First-principles data

silicon carbide (space group P63/mmc, #194), (10-10) slab, 9.9 Å thick by GGA-PBEsol => DOS near E_F (about ±0.2 eV) 0.418 states/eV per atom
CHfNNb (space group P3m1, #156) by GGA-PBEsol => DOS near E_F (about ±0.4 eV) 0.195 states/eV per atom
FeB-type TiSi (space group Pnma), (010) surface, 5.5 Å film by GGA-PBE => surface formation energy 1.89 J m⁻²
AlGaO3 (space group R3c, #161), substitutional Ge impurity at the Ga site, 1/8 substitution by PBE+D3 (remark: doubtful: it includes the strain energy of another functional's geometry) => energy of substitution 2.54 eV
ordered In0.5Ga0.5S0.5Se0.5 (space group R3m, #160), nanosheet, layer number N = 1 by DFT-LDA (remark: doubtful) => electron affinity (EA) 4.11 eV
La2NiS4 (space group I4/mmm, #139), (100) slab, 11.7 Å thick by GGA-PBE => WF 5.07 eV
ordered InP0.8Sb0.2 (space group R3m, #160) by GGA-PBEsol => modulus of rigidity (Hill average) 16.60 GPa, isotropic Young's modulus in the Voigt–Reuss–Hill (VRH) scheme 45.54 GPa, C11 83.17 GPa, C12 60.02 GPa, C13 34.01 GPa, C33 111.7 GPa
ClCsITl (space group P4mm, #99), neutral I monovacancy, 32-atom supercell by DFT-LDA (remark: doubtful) => net spin magnetic moment per cell 0.473 μB, max. atomic spin moment m_s 0.082 μB
iron monoaluminide, (110) thin film, around 8 angstroms thick, outermost aluminum swapped out for tin by GGA-PBE => ⟨d_NN⟩ 2.564 Å, distance between the outermost atomic planes 7.946 Å, minimum distance d_min from a substitution site to any atom in the rest of the slab 2.718 Å
S4TaW (space group P-6m2, #187), substitutional As impurity at the S site (next to 3 Ta), 1/16 substitution by optB88-vdW => DOS near E_F (about ±0.4 eV) 0.368 states/eV per atom
ClGaTe (space group Pnnm, #58), nanosheet, 2 layers thick by r2SCAN+D3(BJ) => electron effective mass 0.31 mₑ
rock-salt PbSe (space group Fm-3m), (110) surface, 8.8 Å film by GGA-PBE => electron affinity (EA) 3.56 eV; vs experiment: PbSe (Fm-3m): electron affinity 4.2 eV
zirconium monocarbide (space group R3m, #160) by DFT-LDA (remark: doubtful: it includes the strain energy of another functional's geometry) => formation energy from the elements -0.56 eV/atom; vs experiment: ZrC (cubic, Fm-3m): formation enthalpy -197 kJ/mol, or -1.02 eV/atom
BiO6Ru2Ti (space group R3, #146) by optB88-vdW => max. atomic spin moment m_s 0.503 μB
niobium arsenide (space group I41md, #109) by TPSS (remark: doubtful: it includes the strain energy of another functional's geometry) => formation energy from the elements -0.69 eV/atom
C3Ta2V (space group Immm, #71), (001) slab, 9.3 Å thick by GGA-PBE => WF 3.88 eV
zinc-blende CdTe (space group F-43m), (110) surface, 9.4 Å film by HSE06@PBE => calculated E_g 2.01 eV; vs experiment: bulk CdTe (sphalerite, F-43m): band gap 1.5 eV (at Γ)
monoclinic niobium ditelluride (space group C2/m, #12) by GGA-PBE => DOS near E_F (about ±0.2 eV) 0.418 states/eV per atom
Sc3AlN4 (space group C2/m), (010) surface, 7.7 Å film by GGA-PBEsol => surface formation energy 2.86 J m⁻²
LaNi2P2 (space group I4/mmm), Pt substituting for Ni, 1 in 10 by GGA-PBE => cell length a 4.034 Å, lattice parameter c 9.709 Å, mean distance between the dopant and its 4 nearest neighbours 2.440 Å, relative change in volume per atom 1.753 %
tantalum(V) oxide (space group Cmmm, #65) by GGA-PBE => cell length a 3.871 Å, cell parameter along the b axis 13.14 Å, lattice parameter c 3.889 Å, ρ_calc 7.418 g/cc, ⟨d_NN⟩ 1.949 Å, min. internuclear distance 1.915 Å; vs experiment: Ta2O5 (phase not stated): density 8.2 g/cm³ (given as specific gravity)
N6TiV2W3 (space group Imm2, #44) by GGA-PBE => mean atomic volume 9.6 Å³/atom
anti-PbCl2-type rubidium sulphide, neutral H at an interstitial site, supercell size: 24 atoms, chemical potential limit: S-rich by GGA-PBE (remark: doubtful: it includes the strain energy of another functional's geometry) => E_f 1.82 eV
CsRbK2Nb4O12 (space group I4/mmm) by r2SCAN+rVV10 (remark: doubtful: the cell and its end members may not have kept one structure) => mixing energy relative to RbKNb2O6 and CsKNb2O6 in the P4/mmm structure 0.976 meV per atom
N5Sc3Y2 (space group Immm, #71) by PET-MAD-S 1.6 (machine-learned potential) => formation energy from the elements -2.06 eV/atom
ordered In0.5Ga0.5N (space group Pmn21, #31), (100) slab, 8.5 Å thick by HSE06@PBE => E_vac − E_VBM 6.24 eV
AlAs2In2Sb (space group Imm2, #44), (100) slab, 8.7 Å thick by r2SCAN meta-GGA => ⟨d_NN⟩ 2.576 Å, film thickness t from the outermost nuclear positions 7.096 Å, min. internuclear distance 2.429 Å
Mo2NbS8W (space group P3m1, #156), neutral S monovacancy (site 6 of 8), 36-atom supercell by DFT-LDA => DOS near E_F (about ±0.4 eV) 0.259 states/eV per atom
Hf2O8SnTi (space group P2, #3) by PBE+U => calculated E_g 3.21 eV
Li9Al4 (space group P-1), (100) surface, 4.3 Å film by GGA-PBE => surface formation energy 0.76 J m⁻²
ordered Sc0.5In0.5N (space group R-3m, #166), neutral Sc-on-In antisite defect, 28-atom supercell by B3LYP => calculated largest spacing between adjacent energy levels near the Fermi level 3.328 eV, calculated E_LUMO − E_HOMO 3.328 eV
awaruite (FeNi3), (111) slab, 10.2 Å thick by revPBE => WF 4.88 eV